Calculated properties

| crystal | method | remark | Seebeck coefficient α (T = 300 K) [uV/K] |
|---|---|---|---|
| amorphous Mo50Ni50 | r2SCAN | a learned potential made the glass; some cells are partly ordered; not converged | 2.5 |
| Cu–Nb metallic glass (72 at.% Cu and 28 at.% Nb) | r2SCAN | a learned potential made the glass; the alloy has partly unmixed; not converged | 1.0 |
| Mg–Cu–Au metallic glass (70 at.% Mg, 28.5 at.% Cu and 1.5 at.% Au) | r2SCAN | a learned potential made the glass; not converged | 9.7 |
| Zr–Pt–Si–P metallic glass (68 at.% Zr, 5 at.% Pt, 8 at.% Si and 19 at.% P) | r2SCAN | a learned potential made the glass; not converged | 0.5 |
| W–Ti metallic glass (72 at.% W and 28 at.% Ti) | r2SCAN | a learned potential made the glass; some cells are partly ordered; not converged | 1.2 |
| amorphous W80N20 | r2SCAN | a learned potential made the glass; not converged | -2.2 |
| ZrNi metallic glass (atomic ratio Zr:Ni = 75:25) | r2SCAN | a learned potential made the glass; not converged | 0.4 |
| amorphous Zr60Ta34Si6 | r2SCAN | a learned potential made the glass; not converged | 4.0 |
| Zr–Si–B metallic glass (79 at.% Zr, 8 at.% Si and 13 at.% B) | r2SCAN | a learned potential made the glass; not converged | 1.3 |
| amorphous W62B38 | r2SCAN | a learned potential made the glass; not converged | -3.4 |
| a-W–Al–N (74 at.% W, 5 at.% Al and 21 at.% N) | r2SCAN | a learned potential made the glass; not converged | -4.9 |
| Zr–Ni metallic glass (54 at.% Zr and 46 at.% Ni) | r2SCAN | a learned potential made the glass; not converged | 0.6 |
| Cu–Ti–P metallic glass (64 at.% Cu, 13 at.% Ti and 23 at.% P) | r2SCAN | a learned potential made the glass; the alloy has partly unmixed; not converged | -2.3 |
| a-Ni–Si–B (54 at.% Ni, 34 at.% Si and 12 at.% B) | r2SCAN | a learned potential made the glass; not converged | -1.4 |
| Ni–Mo–Si metallic glass (56 at.% Ni, 21 at.% Mo and 23 at.% Si) | r2SCAN | a learned potential made the glass; not converged | 3.3 |
| Ti–Zr–W metallic glass (39 at.% Ti, 32 at.% Zr and 29 at.% W) | r2SCAN | a learned potential made the glass; some cells are partly ordered; not converged | 4.0 |
| Ni–Zr–Cu metallic glass (59 at.% Ni, 34 at.% Zr and 7 at.% Cu) | r2SCAN | a learned potential made the glass; not converged | -0.8 |
| amorphous Ca60Al40 | r2SCAN | a learned potential made the glass; not converged | 2.4 |
| W–Ti–Zn metallic glass (57 at.% W, 35 at.% Ti and 8 at.% Zn) | r2SCAN | a learned potential made the glass; some cells are partly ordered; not converged | 2.5 |